Relaxed structures from a DFT study of these cases:
- the etch step (*Si)2SiF2 + Cl2(g) → (*Si)SiClF2 + *SiCl (Cl2 breaking the Si-Si back bond; once the site has reacted with 1 F2) on Si(100)-(2×1), with one F on each dimer atom
- the etch step Cl2(g) → Cl (on a further Si and a further Si) + Cl (on the site's own Si), with the surface's Si-Si parted (the first reaction of Cl2 near the Si-Si back bond of (*Si)2SiF2; once the site has reacted with 1 F2) on Si(100)-(2×1), with one F on each dimer atom

They can include metastable forms, forms that only their symmetry keeps from distorting, and reference structures, such as a clean host or a free molecule. Many lattices were held, and may come from another functional. Learned potentials proposed many of the starting structures, and made any amorphous part.

A slab (2 Cl, 10 F, 16 H and 56 Si atoms), relaxed in r2SCAN+rVV10 with the first 32 atoms held:
84
Lattice="10.8715 0 0 0 10.8715 0 0 0 25" pbc="T T F"
H 0.806 0.806 6.004
H 6.24 0.804 6
H 1.912 1.912 6.004
H 7.35 1.914 6
H 3.523 3.523 6.004
H 8.957 3.522 6
H 4.63 4.63 6.004
H 10.068 4.632 6
H 0.804 6.24 6
H 6.241 6.241 6.004
H 1.914 7.35 6
H 7.348 7.348 6.004
H 3.522 8.957 6
H 8.959 8.959 6.004
H 4.632 10.068 6
H 10.066 10.066 6.004
Si 0 0 6.927
Si 5.436 0 6.927
Si 2.718 2.718 6.927
Si 8.154 2.718 6.927
Si 0 5.436 6.927
Si 5.436 5.436 6.927
Si 2.718 8.154 6.927
Si 8.154 8.154 6.927
Si 4.077 1.359 8.286
Si 9.513 1.359 8.286
Si 1.359 4.077 8.286
Si 6.795 4.077 8.286
Si 4.077 6.795 8.286
Si 9.513 6.795 8.286
Si 1.359 9.513 8.286
Si 6.795 9.513 8.286
Si 8.131 0.022 9.644
Si 5.451 2.714 9.643
Si 10.857 2.741 9.635
Si 2.698 5.458 9.647
Si 0.028 8.131 9.641
Si 5.431 8.147 9.644
Si 2.74 10.843 9.605
Si 8.155 5.426 9.673
Si 1.346 1.314 10.883
Si 4.063 4.079 10.948
Si 9.504 9.493 10.916
Si 6.731 6.751 11.014
Si 4.09 9.524 11.005
Si 6.793 1.384 11.058
Si 9.557 4.104 11.073
Si 1.394 6.823 11.079
Si 10.848 0.002 12.237
Si 2.741 2.625 12.187
Si 8.171 8.117 12.25
Si 8.152 2.777 12.425
Si 5.305 5.421 12.41
Si 2.736 8.242 12.435
Si 5.427 10.856 12.405
Si 0.059 5.474 12.498
Si 1.37 3.827 13.62
Si 6.894 9.497 13.646
Si 9.507 1.306 13.669
Si 4.015 1.352 13.711
Si 1.29 9.601 13.714
Si 6.756 4.162 13.757
Si 4.109 6.939 13.828
Si 9.493 6.873 13.769
Si 2.182 0.509 14.943
Si 0.411 2.144 14.894
Si 6.043 7.763 14.913
Si 10.337 8.75 14.915
Si 8.635 10.402 14.876
Si 5.579 2.557 14.997
Cl 2.962 4.131 15.009
Si 7.677 5.975 14.954
F 6.685 1.444 15.344
Si 2.97 6.813 15.895
F 2.889 8.37 16.225
Cl 1.055 6.17 16.259
F 0.047 2.649 16.37
F 5.122 3.055 16.433
F 5.742 8.21 16.424
F 8.355 10.673 16.427
F 2.567 0.219 16.466
F 8.044 5.59 16.465
F 10.592 8.651 16.494
F 3.894 6.147 16.991

A slab (2 Cl, 10 F, 16 H and 56 Si atoms), relaxed in r2SCAN+rVV10 with the first 32 atoms held:
84
Lattice="10.8715 0 0 0 10.8715 0 0 0 27.5" pbc="T T F"
H 0.806 0.806 6.004
H 6.24 0.804 6
H 1.912 1.912 6.004
H 7.35 1.914 6
H 3.523 3.523 6.004
H 8.957 3.522 6
H 4.63 4.63 6.004
H 10.068 4.632 6
H 0.804 6.24 6
H 6.241 6.241 6.004
H 1.914 7.35 6
H 7.348 7.348 6.004
H 3.522 8.957 6
H 8.959 8.959 6.004
H 4.632 10.068 6
H 10.066 10.066 6.004
Si 0 0 6.927
Si 5.436 0 6.927
Si 2.718 2.718 6.927
Si 8.154 2.718 6.927
Si 0 5.436 6.927
Si 5.436 5.436 6.927
Si 2.718 8.154 6.927
Si 8.154 8.154 6.927
Si 4.077 1.359 8.286
Si 9.513 1.359 8.286
Si 1.359 4.077 8.286
Si 6.795 4.077 8.286
Si 4.077 6.795 8.286
Si 9.513 6.795 8.286
Si 1.359 9.513 8.286
Si 6.795 9.513 8.286
Si 8.137 0.018 9.646
Si 5.459 2.696 9.641
Si 10.867 2.728 9.639
Si 8.155 5.423 9.637
Si 2.695 5.462 9.641
Si 0.019 8.138 9.643
Si 5.422 8.159 9.642
Si 2.733 10.862 9.639
Si 4.081 4.084 10.92
Si 9.517 9.513 10.938
Si 1.378 1.369 10.957
Si 9.507 4.075 11.019
Si 6.777 6.778 10.961
Si 4.076 9.512 11.035
Si 6.793 1.357 11.069
Si 1.363 6.804 11.069
Si 2.751 2.749 12.279
Si 5.402 5.411 12.302
Si 8.15 8.148 12.257
Si 0.015 10.87 12.27
Si 8.177 2.726 12.426
Si 10.839 5.432 12.408
Si 2.732 8.181 12.448
Si 5.424 10.847 12.437
Si 9.557 1.297 13.716
Si 4.016 1.388 13.718
Si 1.358 4.018 13.675
Si 6.785 4.141 13.716
Si 4.139 6.784 13.74
Si 9.468 6.851 13.713
Si 6.854 9.458 13.722
Si 1.312 9.564 13.753
Si 2.193 0.528 14.933
Si 0.471 2.226 14.916
Si 7.681 5.944 14.936
Si 5.969 7.659 14.949
Si 10.361 8.654 14.926
Si 8.669 10.354 14.917
Si 5.596 2.571 14.991
Si 2.589 5.523 14.97
F 6.692 1.456 15.361
F 1.521 6.568 15.544
F 3.221 4.796 16.227
F 0.097 2.639 16.418
F 5.099 3.088 16.4
F 8.067 5.54 16.437
F 2.585 0.24 16.467
F 5.631 8.04 16.466
F 10.616 8.34 16.473
F 8.388 10.644 16.466
Cl 2.807 8.747 17.774
Cl 3.083 6.96 18.6

A slab (2 Cl, 10 F, 16 H and 56 Si atoms), relaxed in r2SCAN+rVV10 with the first 32 atoms held:
84
Lattice="10.8715 0 0 0 10.8715 0 0 0 27.5" pbc="T T F"
H 0.806 0.806 6.004
H 6.24 0.804 6
H 1.912 1.912 6.004
H 7.35 1.914 6
H 3.523 3.523 6.004
H 8.957 3.522 6
H 4.63 4.63 6.004
H 10.068 4.632 6
H 0.804 6.24 6
H 6.241 6.241 6.004
H 1.914 7.35 6
H 7.348 7.348 6.004
H 3.522 8.957 6
H 8.959 8.959 6.004
H 4.632 10.068 6
H 10.066 10.066 6.004
Si 0 0 6.927
Si 5.436 0 6.927
Si 2.718 2.718 6.927
Si 8.154 2.718 6.927
Si 0 5.436 6.927
Si 5.436 5.436 6.927
Si 2.718 8.154 6.927
Si 8.154 8.154 6.927
Si 4.077 1.359 8.286
Si 9.513 1.359 8.286
Si 1.359 4.077 8.286
Si 6.795 4.077 8.286
Si 4.077 6.795 8.286
Si 9.513 6.795 8.286
Si 1.359 9.513 8.286
Si 6.795 9.513 8.286
Si 0 2.723 9.631
Si 5.459 2.701 9.644
Si 8.141 5.427 9.639
Si 2.702 5.454 9.628
Si 0.026 8.143 9.638
Si 5.41 8.17 9.644
Si 2.735 10.849 9.643
Si 8.144 0.016 9.662
Si 1.413 1.389 10.948
Si 4.091 4.1 10.919
Si 9.51 4.069 10.992
Si 1.346 6.776 11.038
Si 6.751 6.788 10.96
Si 9.553 9.522 10.963
Si 6.778 1.35 11.081
Si 4.05 9.491 11.068
Si 8.131 8.17 12.234
Si 0.075 0.049 12.307
Si 2.716 2.817 12.268
Si 5.378 5.434 12.334
Si 8.214 2.703 12.405
Si 10.834 5.414 12.377
Si 2.769 8.043 12.462
Si 5.383 10.855 12.464
Si 6.845 4.153 13.647
Si 9.393 6.789 13.647
Si 1.15 9.284 13.628
Si 4.035 1.521 13.698
Si 1.443 4.171 13.678
Si 6.831 9.464 13.7
Si 9.594 1.304 13.754
Si 4.094 6.675 13.91
Si 0.391 2.483 14.916
Si 7.652 5.93 14.923
Si 10.194 8.559 14.898
Si 8.622 10.366 14.909
Si 5.601 2.729 14.955
Si 5.974 7.675 14.96
Si 2.394 1.222 15.343
Si 2.517 5.632 15.435
F 1.071 6.379 15.415
F 6.558 1.601 15.57
Cl 2.217 9.917 15.555
F 5.008 3.522 16.194
F 10.693 2.987 16.325
F 2.525 4.277 16.314
F 8.092 5.515 16.405
F 10.552 8.337 16.439
F 5.848 8.215 16.462
F 8.35 10.662 16.456
F 2.936 1.489 16.811
Cl 3.286 6.821 17.017

A slab (2 Cl, 10 F, 16 H and 56 Si atoms), relaxed in r2SCAN+rVV10 with the first 32 atoms held:
84
Lattice="10.8715 0 0 0 10.8715 0 0 0 27.5" pbc="T T F"
H 0.806 0.806 6.004
H 6.24 0.804 6
H 1.912 1.912 6.004
H 7.35 1.914 6
H 3.523 3.523 6.004
H 8.957 3.522 6
H 4.63 4.63 6.004
H 10.068 4.632 6
H 0.804 6.24 6
H 6.241 6.241 6.004
H 1.914 7.35 6
H 7.348 7.348 6.004
H 3.522 8.957 6
H 8.959 8.959 6.004
H 4.632 10.068 6
H 10.066 10.066 6.004
Si 0 0 6.927
Si 5.436 0 6.927
Si 2.718 2.718 6.927
Si 8.154 2.718 6.927
Si 0 5.436 6.927
Si 5.436 5.436 6.927
Si 2.718 8.154 6.927
Si 8.154 8.154 6.927
Si 4.077 1.359 8.286
Si 9.513 1.359 8.286
Si 1.359 4.077 8.286
Si 6.795 4.077 8.286
Si 4.077 6.795 8.286
Si 9.513 6.795 8.286
Si 1.359 9.513 8.286
Si 6.795 9.513 8.286
Si 8.136 0.016 9.644
Si 5.456 2.696 9.642
Si 10.865 2.734 9.64
Si 8.162 5.422 9.64
Si 2.692 5.458 9.641
Si 0.017 8.133 9.643
Si 5.426 8.158 9.639
Si 2.731 10.869 9.639
Si 4.071 4.075 10.922
Si 9.51 9.506 10.936
Si 1.376 1.381 10.958
Si 9.516 4.081 11.034
Si 6.785 6.779 10.958
Si 4.079 9.515 11.022
Si 6.798 1.361 11.067
Si 1.353 6.791 11.071
Si 0.004 0.006 12.249
Si 2.741 2.755 12.302
Si 5.407 5.404 12.28
Si 8.154 8.14 12.274
Si 8.181 2.731 12.43
Si 2.726 8.18 12.416
Si 5.429 10.847 12.425
Si 10.845 5.426 12.451
Si 9.567 1.302 13.715
Si 4.015 1.369 13.709
Si 1.37 4.018 13.746
Si 6.778 4.142 13.71
Si 4.144 6.788 13.692
Si 6.854 9.468 13.722
Si 1.302 9.562 13.705
Si 9.46 6.845 13.757
Si 2.211 0.475 14.928
Si 0.494 2.181 14.943
Si 7.637 5.953 14.95
Si 5.939 7.677 14.93
Si 10.366 8.68 14.916
Si 8.666 10.369 14.917
Si 5.57 2.581 14.978
Si 2.612 5.58 14.984
F 6.662 1.496 15.433
F 1.554 6.696 15.461
F 4.989 3.15 16.335
F 3.223 5.012 16.328
F 2.607 0.088 16.431
F 5.521 8.052 16.431
F 0.11 2.499 16.464
F 7.933 5.543 16.469
F 10.687 8.433 16.465
F 8.386 10.658 16.466
Cl 0.032 5.519 17.564
Cl 9.902 4.347 18.814

A slab (2 Cl, 10 F, 16 H and 56 Si atoms), relaxed in r2SCAN+rVV10 with the first 32 atoms held:
84
Lattice="10.8715 0 0 0 10.8715 0 0 0 27.5" pbc="T T F"
H 0.806 0.806 6.004
H 6.24 0.804 6
H 1.912 1.912 6.004
H 7.35 1.914 6
H 3.523 3.523 6.004
H 8.957 3.522 6
H 4.63 4.63 6.004
H 10.068 4.632 6
H 0.804 6.24 6
H 6.241 6.241 6.004
H 1.914 7.35 6
H 7.348 7.348 6.004
H 3.522 8.957 6
H 8.959 8.959 6.004
H 4.632 10.068 6
H 10.066 10.066 6.004
Si 0 0 6.927
Si 5.436 0 6.927
Si 2.718 2.718 6.927
Si 8.154 2.718 6.927
Si 0 5.436 6.927
Si 5.436 5.436 6.927
Si 2.718 8.154 6.927
Si 8.154 8.154 6.927
Si 4.077 1.359 8.286
Si 9.513 1.359 8.286
Si 1.359 4.077 8.286
Si 6.795 4.077 8.286
Si 4.077 6.795 8.286
Si 9.513 6.795 8.286
Si 1.359 9.513 8.286
Si 6.795 9.513 8.286
Si 8.137 0.018 9.645
Si 5.458 2.697 9.642
Si 10.867 2.729 9.639
Si 8.156 5.423 9.639
Si 2.695 5.461 9.642
Si 0.02 8.136 9.644
Si 5.42 8.16 9.64
Si 2.732 10.863 9.639
Si 4.079 4.082 10.921
Si 9.518 9.514 10.937
Si 1.376 1.37 10.957
Si 9.511 4.076 11.022
Si 6.773 6.778 10.959
Si 4.074 9.51 11.034
Si 6.794 1.357 11.067
Si 1.363 6.802 11.072
Si 0.013 0.001 12.271
Si 2.752 2.745 12.28
Si 5.4 5.412 12.302
Si 8.147 8.149 12.252
Si 8.179 2.726 12.425
Si 10.845 5.428 12.417
Si 5.423 10.847 12.432
Si 2.729 8.181 12.45
Si 9.559 1.301 13.72
Si 4.014 1.379 13.715
Si 1.367 4.007 13.69
Si 6.785 4.139 13.711
Si 4.14 6.784 13.745
Si 9.464 6.851 13.708
Si 6.851 9.46 13.716
Si 1.308 9.566 13.752
Si 2.203 0.513 14.95
Si 0.479 2.214 14.93
Si 7.679 5.943 14.931
Si 5.973 7.661 14.946
Si 10.348 8.661 14.913
Si 8.66 10.361 14.914
Si 5.572 2.589 14.984
Si 2.571 5.546 14.977
F 6.657 1.499 15.441
F 1.454 6.607 15.44
F 4.999 3.172 16.34
F 3.128 4.938 16.328
F 0.101 2.632 16.43
F 8.064 5.541 16.434
F 2.611 0.208 16.468
F 5.647 8.05 16.464
F 10.601 8.344 16.463
F 8.375 10.645 16.463
Cl 2.628 8.093 17.586
Cl 3.818 9.059 18.851

A slab (2 Cl, 10 F, 16 H and 56 Si atoms), relaxed in r2SCAN+rVV10 with the first 32 atoms held:
84
Lattice="10.8715 0 0 0 10.8715 0 0 0 27.5" pbc="T T F"
H 0.806 0.806 6.004
H 6.24 0.804 6
H 1.912 1.912 6.004
H 7.35 1.914 6
H 3.523 3.523 6.004
H 8.957 3.522 6
H 4.63 4.63 6.004
H 10.068 4.632 6
H 0.804 6.24 6
H 6.241 6.241 6.004
H 1.914 7.35 6
H 7.348 7.348 6.004
H 3.522 8.957 6
H 8.959 8.959 6.004
H 4.632 10.068 6
H 10.066 10.066 6.004
Si 0 0 6.927
Si 5.436 0 6.927
Si 2.718 2.718 6.927
Si 8.154 2.718 6.927
Si 0 5.436 6.927
Si 5.436 5.436 6.927
Si 2.718 8.154 6.927
Si 8.154 8.154 6.927
Si 4.077 1.359 8.286
Si 9.513 1.359 8.286
Si 1.359 4.077 8.286
Si 6.795 4.077 8.286
Si 4.077 6.795 8.286
Si 9.513 6.795 8.286
Si 1.359 9.513 8.286
Si 6.795 9.513 8.286
Si 8.133 0.019 9.643
Si 5.457 2.696 9.643
Si 10.866 2.733 9.638
Si 8.16 5.423 9.64
Si 2.695 5.458 9.643
Si 0.018 8.133 9.644
Si 5.423 8.16 9.639
Si 2.732 10.867 9.638
Si 4.076 4.076 10.925
Si 9.508 9.51 10.931
Si 1.375 1.378 10.955
Si 9.517 4.079 11.028
Si 6.779 6.78 10.957
Si 4.078 9.515 11.026
Si 6.795 1.359 11.071
Si 1.359 6.794 11.072
Si 0.002 0.005 12.248
Si 2.746 2.747 12.296
Si 5.407 5.407 12.29
Si 8.147 8.148 12.262
Si 8.183 2.729 12.428
Si 10.849 5.423 12.44
Si 2.728 8.184 12.427
Si 5.424 10.847 12.434
Si 9.568 1.3 13.714
Si 4.009 1.37 13.72
Si 1.379 4.01 13.731
Si 6.786 4.141 13.71
Si 4.143 6.788 13.71
Si 9.462 6.852 13.726
Si 6.852 9.464 13.726
Si 1.296 9.568 13.71
Si 2.207 0.471 14.949
Si 0.484 2.197 14.947
Si 7.665 5.949 14.942
Si 5.951 7.667 14.943
Si 10.36 8.669 14.914
Si 8.666 10.366 14.916
Si 5.559 2.599 14.979
Si 2.585 5.589 14.985
F 1.48 6.675 15.403
F 6.63 1.523 15.493
F 4.949 3.234 16.294
F 0.022 2.629 16.426
F 3.157 5.068 16.364
F 8.047 5.542 16.444
F 5.545 8.044 16.446
F 2.642 10.867 16.415
F 10.653 8.389 16.462
F 8.385 10.66 16.464
Cl 2.2 2.517 18.281
Cl 3.9 1.974 19.154

A slab (2 Cl, 10 F, 16 H and 56 Si atoms), relaxed in r2SCAN+rVV10 with the first 32 atoms held:
84
Lattice="10.8715 0 0 0 10.8715 0 0 0 27.5" pbc="T T F"
H 0.806 0.806 6.004
H 6.24 0.804 6
H 1.912 1.912 6.004
H 7.35 1.914 6
H 3.523 3.523 6.004
H 8.957 3.522 6
H 4.63 4.63 6.004
H 10.068 4.632 6
H 0.804 6.24 6
H 6.241 6.241 6.004
H 1.914 7.35 6
H 7.348 7.348 6.004
H 3.522 8.957 6
H 8.959 8.959 6.004
H 4.632 10.068 6
H 10.066 10.066 6.004
Si 0 0 6.927
Si 5.436 0 6.927
Si 2.718 2.718 6.927
Si 8.154 2.718 6.927
Si 0 5.436 6.927
Si 5.436 5.436 6.927
Si 2.718 8.154 6.927
Si 8.154 8.154 6.927
Si 4.077 1.359 8.286
Si 9.513 1.359 8.286
Si 1.359 4.077 8.286
Si 6.795 4.077 8.286
Si 4.077 6.795 8.286
Si 9.513 6.795 8.286
Si 1.359 9.513 8.286
Si 6.795 9.513 8.286
Si 8.136 0.016 9.644
Si 5.457 2.696 9.642
Si 10.865 2.734 9.64
Si 8.162 5.422 9.64
Si 2.692 5.458 9.642
Si 0.017 8.133 9.643
Si 5.426 8.158 9.639
Si 2.731 10.869 9.639
Si 4.071 4.075 10.922
Si 9.51 9.505 10.936
Si 1.376 1.381 10.958
Si 9.516 4.081 11.034
Si 6.784 6.779 10.959
Si 4.079 9.514 11.022
Si 6.798 1.361 11.067
Si 1.352 6.791 11.071
Si 0.004 0.006 12.249
Si 2.741 2.755 12.302
Si 5.406 5.404 12.281
Si 8.154 8.14 12.274
Si 8.181 2.73 12.43
Si 2.726 8.18 12.417
Si 5.429 10.847 12.424
Si 10.845 5.426 12.451
Si 9.567 1.302 13.715
Si 4.016 1.369 13.708
Si 1.37 4.017 13.746
Si 6.778 4.142 13.71
Si 4.143 6.787 13.695
Si 6.854 9.468 13.722
Si 1.302 9.562 13.705
Si 9.46 6.845 13.758
Si 2.212 0.475 14.928
Si 0.495 2.18 14.943
Si 7.637 5.952 14.95
Si 5.939 7.677 14.931
Si 10.366 8.68 14.916
Si 8.666 10.369 14.917
Si 5.57 2.581 14.978
Si 2.609 5.579 14.986
F 6.663 1.497 15.43
F 1.552 6.693 15.467
F 4.989 3.149 16.336
F 3.222 5.009 16.329
F 2.61 0.088 16.431
F 5.522 8.053 16.431
F 0.111 2.497 16.464
F 7.933 5.542 16.469
F 10.685 8.436 16.466
F 8.385 10.657 16.465
Cl 0.032 5.513 17.552
Cl 9.898 4.359 18.816

A slab (2 Cl, 10 F, 16 H and 56 Si atoms), relaxed in r2SCAN+rVV10 with the first 32 atoms held:
84
Lattice="10.8715 0 0 0 10.8715 0 0 0 27.5" pbc="T T F"
H 0.806 0.806 6.004
H 6.24 0.804 6
H 1.912 1.912 6.004
H 7.35 1.914 6
H 3.523 3.523 6.004
H 8.957 3.522 6
H 4.63 4.63 6.004
H 10.068 4.632 6
H 0.804 6.24 6
H 6.241 6.241 6.004
H 1.914 7.35 6
H 7.348 7.348 6.004
H 3.522 8.957 6
H 8.959 8.959 6.004
H 4.632 10.068 6
H 10.066 10.066 6.004
Si 0 0 6.927
Si 5.436 0 6.927
Si 2.718 2.718 6.927
Si 8.154 2.718 6.927
Si 0 5.436 6.927
Si 5.436 5.436 6.927
Si 2.718 8.154 6.927
Si 8.154 8.154 6.927
Si 4.077 1.359 8.286
Si 9.513 1.359 8.286
Si 1.359 4.077 8.286
Si 6.795 4.077 8.286
Si 4.077 6.795 8.286
Si 9.513 6.795 8.286
Si 1.359 9.513 8.286
Si 6.795 9.513 8.286
Si 8.131 0.023 9.643
Si 5.45 2.714 9.643
Si 10.857 2.741 9.635
Si 2.698 5.458 9.647
Si 0.028 8.131 9.64
Si 5.43 8.148 9.644
Si 2.74 10.843 9.605
Si 8.154 5.426 9.672
Si 1.345 1.314 10.883
Si 4.062 4.078 10.947
Si 9.503 9.493 10.915
Si 6.729 6.751 11.013
Si 4.089 9.525 11.004
Si 6.794 1.386 11.058
Si 9.557 4.106 11.072
Si 1.393 6.823 11.079
Si 10.847 0.003 12.236
Si 2.741 2.625 12.187
Si 8.169 8.118 12.248
Si 8.152 2.78 12.424
Si 5.304 5.421 12.408
Si 2.735 8.242 12.432
Si 5.426 10.858 12.403
Si 0.058 5.474 12.499
Si 1.371 3.827 13.621
Si 6.891 9.497 13.643
Si 9.506 1.307 13.668
Si 4.016 1.353 13.71
Si 1.29 9.601 13.712
Si 6.756 4.164 13.756
Si 4.108 6.939 13.823
Si 9.493 6.875 13.767
Si 2.183 0.508 14.942
Si 0.411 2.143 14.894
Si 6.04 7.764 14.91
Si 10.336 8.752 14.913
Si 8.633 10.402 14.873
Si 5.579 2.559 14.997
Cl 2.961 4.128 15.014
Si 7.677 5.978 14.953
F 6.685 1.446 15.347
Si 2.967 6.812 15.889
F 2.883 8.372 16.209
Cl 1.052 6.17 16.254
F 0.048 2.646 16.37
F 5.122 3.059 16.433
F 5.736 8.214 16.419
F 8.352 10.671 16.424
F 2.569 0.217 16.464
F 8.043 5.594 16.464
F 10.592 8.653 16.493
F 3.89 6.155 16.99

A slab (2 Cl, 10 F, 16 H and 56 Si atoms), relaxed in r2SCAN+rVV10 with the first 32 atoms held:
84
Lattice="10.8715 0 0 0 10.8715 0 0 0 27.5" pbc="T T F"
H 0.806 0.806 6.004
H 6.24 0.804 6
H 1.912 1.912 6.004
H 7.35 1.914 6
H 3.523 3.523 6.004
H 8.958 3.522 6
H 4.63 4.63 6.004
H 10.068 4.632 6
H 0.804 6.24 6
H 6.241 6.241 6.004
H 7.348 7.348 6.004
H 1.914 7.35 6
H 3.522 8.958 6
H 8.959 8.959 6.004
H 4.632 10.068 6
H 10.066 10.066 6.004
Si 0 0 6.927
Si 5.436 0 6.927
Si 2.718 2.718 6.927
Si 8.154 2.718 6.927
Si 0 5.436 6.927
Si 5.436 5.436 6.927
Si 2.718 8.154 6.927
Si 8.154 8.154 6.927
Si 4.077 1.359 8.286
Si 9.513 1.359 8.286
Si 1.359 4.077 8.286
Si 6.795 4.077 8.286
Si 4.077 6.795 8.286
Si 9.513 6.795 8.286
Si 1.359 9.513 8.286
Si 6.795 9.513 8.286
Si 8.134 0.022 9.641
Si 0.003 2.727 9.65
Si 5.442 2.705 9.637
Si 8.185 5.412 9.613
Si 2.686 5.456 9.643
Si 0.022 8.122 9.641
Si 5.421 8.165 9.633
Si 2.727 0.003 9.67
Si 4.064 4.086 10.933
Si 6.842 6.807 10.894
Si 9.532 9.517 10.915
Si 1.398 1.422 11.014
Si 6.785 1.375 11.049
Si 9.503 4.066 11.026
Si 1.314 6.744 11.082
Si 4.06 9.475 11.057
Si 5.501 5.412 12.174
Si 8.17 8.17 12.25
Si 0.023 10.862 12.251
Si 5.403 0.011 12.399
Si 8.166 2.731 12.43
Si 2.738 2.839 12.404
Si 10.781 5.404 12.48
Si 2.672 8.102 12.452
Si 4.318 6.834 13.568
Si 9.531 1.257 13.681
Si 4.015 1.386 13.73
Si 6.768 4.154 13.707
Si 1.289 9.519 13.726
Si 6.889 9.562 13.651
Si 9.413 6.855 13.767
Si 1.219 3.99 13.852
Si 5.978 7.821 14.829
Si 2.224 0.426 14.915
Si 0.442 2.041 14.92
Si 7.546 6.02 14.926
Si 10.335 8.671 14.935
Si 8.66 10.371 14.909
Si 5.568 2.592 14.999
Cl 4.008 5.398 15.094
F 6.696 1.523 15.406
F 1.657 6.755 15.718
Si 1.367 5.193 15.865
F 5.445 8.177 16.297
F 2.618 0.06 16.422
F 4.996 3.078 16.397
F 0.107 2.245 16.477
F 7.617 5.666 16.489
F 10.617 8.427 16.491
F 8.35 10.652 16.452
Cl 10.331 5.154 16.58
F 2.213 4.553 17.035

A slab (2 Cl, 10 F, 16 H and 56 Si atoms), relaxed in r2SCAN+rVV10 with the first 32 atoms held:
84
Lattice="10.8715 0 0 0 10.8715 0 0 0 27.5" pbc="T T F"
H 0.806 0.806 6.004
H 6.24 0.804 6
H 1.912 1.912 6.004
H 7.35 1.914 6
H 3.523 3.523 6.004
H 8.957 3.522 6
H 4.63 4.63 6.004
H 10.068 4.632 6
H 0.804 6.24 6
H 6.241 6.241 6.004
H 1.914 7.35 6
H 7.348 7.348 6.004
H 3.522 8.957 6
H 8.959 8.959 6.004
H 4.632 10.068 6
H 10.066 10.066 6.004
Si 0 0 6.927
Si 5.436 0 6.927
Si 2.718 2.718 6.927
Si 8.154 2.718 6.927
Si 0 5.436 6.927
Si 5.436 5.436 6.927
Si 2.718 8.154 6.927
Si 8.154 8.154 6.927
Si 4.077 1.359 8.286
Si 9.513 1.359 8.286
Si 1.359 4.077 8.286
Si 6.795 4.077 8.286
Si 4.077 6.795 8.286
Si 9.513 6.795 8.286
Si 1.359 9.513 8.286
Si 6.795 9.513 8.286
Si 8.132 0.024 9.642
Si 0.003 2.726 9.647
Si 5.442 2.703 9.639
Si 8.177 5.416 9.611
Si 2.694 5.455 9.645
Si 0.026 8.122 9.639
Si 5.416 8.167 9.636
Si 2.729 -0.001 9.67
Si 4.076 4.089 10.939
Si 6.831 6.805 10.897
Si 9.533 9.519 10.908
Si 1.399 1.419 11.01
Si 9.495 4.063 11.013
Si 6.773 1.367 11.055
Si 1.333 6.756 11.08
Si 4.058 9.476 11.067
Si 5.504 5.412 12.201
Si 8.16 8.178 12.235
Si 0.028 10.856 12.246
Si 5.394 0.004 12.423
Si 8.156 2.73 12.421
Si 2.749 2.83 12.393
Si 10.789 5.406 12.438
Si 2.685 8.107 12.48
Si 4.327 6.825 13.613
Si 9.516 1.246 13.655
Si 6.783 4.152 13.725
Si 9.429 6.863 13.713
Si 1.29 9.534 13.745
Si 6.88 9.538 13.668
Si 4.003 1.389 13.753
Si 1.223 3.989 13.804
Si 2.185 0.466 14.942
Si 0.391 2.084 14.893
Si 7.634 5.993 14.938
Si 6.022 7.775 14.87
Si 10.326 8.663 14.922
Si 8.657 10.367 14.902
Si 5.573 2.592 15.012
Cl 3.968 5.398 15.138
F 6.69 1.506 15.404
F 1.569 6.788 15.589
Si 1.23 5.238 15.788
F 10.521 5.272 16.027
F 5.506 8.137 16.343
F 10.829 2.411 16.405
F 5.021 3.074 16.421
F 8.365 10.66 16.447
F 2.569 0.114 16.457
F 7.893 5.624 16.472
F 10.567 8.377 16.479
Cl 2.021 4.532 17.503

A slab (2 Cl, 10 F, 16 H and 56 Si atoms), relaxed in r2SCAN+rVV10 with the first 32 atoms held:
84
Lattice="10.8715 0 0 0 10.8715 0 0 0 27.5" pbc="T T F"
H 0.806 0.806 6.004
H 6.24 0.804 6
H 1.912 1.912 6.004
H 7.35 1.914 6
H 3.523 3.523 6.004
H 8.957 3.522 6
H 4.63 4.63 6.004
H 10.068 4.632 6
H 0.804 6.24 6
H 6.241 6.241 6.004
H 1.914 7.35 6
H 7.348 7.348 6.004
H 3.522 8.957 6
H 8.959 8.959 6.004
H 4.632 10.068 6
H 10.066 10.066 6.004
Si 0 0 6.927
Si 5.436 0 6.927
Si 2.718 2.718 6.927
Si 8.154 2.718 6.927
Si 0 5.436 6.927
Si 5.436 5.436 6.927
Si 2.718 8.154 6.927
Si 8.154 8.154 6.927
Si 4.077 1.359 8.286
Si 9.513 1.359 8.286
Si 1.359 4.077 8.286
Si 6.795 4.077 8.286
Si 4.077 6.795 8.286
Si 9.513 6.795 8.286
Si 1.359 9.513 8.286
Si 6.795 9.513 8.286
Si 8.134 0.022 9.641
Si 0.003 2.727 9.649
Si 5.441 2.705 9.637
Si 8.185 5.412 9.613
Si 2.686 5.456 9.643
Si 0.022 8.122 9.64
Si 5.421 8.165 9.633
Si 2.727 0.002 9.67
Si 4.064 4.086 10.933
Si 6.842 6.807 10.894
Si 9.532 9.518 10.914
Si 1.397 1.421 11.013
Si 6.785 1.375 11.048
Si 9.502 4.066 11.025
Si 1.314 6.744 11.082
Si 4.06 9.475 11.057
Si 5.501 5.412 12.174
Si 8.17 8.171 12.249
Si 0.022 10.862 12.25
Si 5.403 0.012 12.399
Si 8.166 2.731 12.43
Si 2.737 2.839 12.402
Si 10.78 5.404 12.478
Si 2.671 8.102 12.452
Si 4.318 6.835 13.568
Si 9.532 1.258 13.681
Si 4.014 1.387 13.728
Si 6.768 4.154 13.706
Si 1.288 9.519 13.726
Si 6.89 9.563 13.65
Si 1.219 3.99 13.849
Si 9.413 6.856 13.766
Si 5.979 7.822 14.827
Si 2.224 0.427 14.914
Si 0.443 2.042 14.919
Si 7.546 6.021 14.924
Si 10.335 8.672 14.935
Si 8.661 10.373 14.911
Si 5.568 2.593 14.998
Cl 4.009 5.4 15.097
F 6.695 1.52 15.401
F 1.656 6.757 15.71
Si 1.367 5.194 15.859
F 5.45 8.176 16.297
F 2.616 0.061 16.422
F 4.999 3.077 16.397
F 0.109 2.247 16.476
F 7.616 5.67 16.488
F 10.617 8.425 16.491
F 8.353 10.655 16.454
Cl 10.329 5.154 16.57
F 2.211 4.555 17.03
